First-principles data

BiAlO3 (bismuth aluminum oxide) in Cm; optB86b-vdW; mass per unit volume 7.91 g cm⁻³; E_compound − E_competing phases 28 meV per atom; vs measured: BiAlO3 (perovskite, R3c): density = 8.201 g/cm³ (from unit-cell volume)
Y2NiSnSe6 (yttrium nickel tin selenide) in C2; r²SCAN+rVV10; mass per unit volume 5.35 g cm⁻³; E_compound − E_competing phases 59 meV per atom; cohesive energy 4.57 eV/atom; DOS(EF) 0.16 per eV per atom
SrCaSc2O5 in P21/m; r²SCAN; mass per unit volume 4.26 g cm⁻³; E_compound − E_competing phases 29 meV per atom; cohesive energy 6.43 eV/atom
Y5N4 (yttrium nitride) in P-1; r²SCAN; mass per unit volume 5.55 g cm⁻³; E_compound − E_competing phases 11 meV per atom; cohesive energy 6.15 eV/atom; DOS(EF) 0.18 per eV per atom